Calculated properties

1. TiBi₂ScO₆ (R3), at the lattice parameters of TiBi₂FeO₆: r2SCAN (remark: doubtful: a missing or small moment may come from starting with too little spin, or none) density of states within about 0.2 eV of the Fermi energy 0.300 states/eV per atom
2. Mo4WAl (C2/m): LDA density of states within about 0.2 eV of the Fermi energy 0.574 states/eV per atom
3. La₄IrRh₃Au₂ (Cm): r2SCAN density of states within about 0.2 eV of the Fermi energy 0.661 states/eV per atom
4. Sc₂Ti₆N (Fm3̄m): LDA (VWN) density of states within about 0.2 eV of the Fermi energy 1.282 states/eV per atom
5. ScNi₄Zn (F4̄3m), (001) biaxial strain, ε = +1.5%: HSE06 density of states within about 0.2 eV of the Fermi energy 0.400 states/eV per atom, energy relative to the unstrained structure 3.619 meV/atom, direction-averaged in-plane stress σip (positive for tension) 3.027 GPa
6. RuCo₃CuAl₃ (P4mm): PBEsol density of states within about 0.2 eV of the Fermi energy 0.648 states/eV per atom, DOS spin polarization near EF -28.22 %, largest local magnetic moment (spin contribution) 1.673 μB
7. Sc₂ZrTaN₄ (P2/m): PBEsol density of states within about 0.2 eV of the Fermi energy 0.276 states/eV per atom
8. rutile-type PdF2 (P42/mnm): LAK (remark: doubtful: a missing or small moment may come from starting with too little spin, or none) density of states within about 0.2 eV of the Fermi energy 0.845 states/eV per atom
9. Hf₆CrSn₂ (P6̄2m): r2SCAN+rVV10 density of states within about 0.2 eV of the Fermi energy 0.790 states/eV per atom
10. YMoN₂ (R3̄m): r2SCAN+rVV10 density of states within about 0.2 eV of the Fermi energy 0.402 states/eV per atom, avg. Fermi velocity vF 4.133 10⁵ m/s
11. CaYCu₂Ga (Imm2), at the lattice parameters of CaYIr₂Ga: HISS density of states within about 0.2 eV of the Fermi energy 0.475 states/eV per atom
12. In4BiS3 (I4/mmm), at 6 GPa: HSE06 density of states within about 0.2 eV of the Fermi energy 0.292 states/eV per atom
13. CaScAl₆ (P4/mmm), (001) biaxial strain, ε = +3%: r2SCAN density of states within about 0.2 eV of the Fermi energy 0.340 states/eV per atom, energy relative to the unstrained structure 17.48 meV/atom, direction-averaged in-plane stress σip (positive for tension) 4.799 GPa
14. Mo₂Ir₃Co₃ (Pm), uniaxially strained by +1.5% along [100], zero transverse strain: PBEsol density of states within about 0.2 eV of the Fermi energy 0.823 states/eV per atom, DOS spin polarization near EF 7.22 %, largest local magnetic moment (spin contribution) 0.631 μB, energy relative to the unstrained structure 4.521 meV/atom, applied uniaxial stress (σ > 0 for tension) 7.646 GPa
15. W₃Pt (Pm3̄n), at the lattice parameters of Cr₃Pt: r2SCAN density of states within about 0.2 eV of the Fermi energy 0.604 states/eV per atom
16. LaAg₃Al₂ (P6/mmm): r2SCAN+rVV10 density of states within about 0.2 eV of the Fermi energy 0.488 states/eV per atom